At the PBE0-D3(BJ) level, the gas-phase reaction Zn(NHtBu)2 → Zn(NHtBu) + NHtBu shows a Zn-N distance to the leaving ligand in the reactant of 1.796 Å, a total Wiberg-Mayer bond order to the leaving ligand of 0.56, a relaxed force constant of the bond that breaks of 326 N/m, a Bader charge on the leaving ligand in the reactant of -0.53 e and an electronic dissociation energy to unrelaxed fragments of 336 kJ/mol.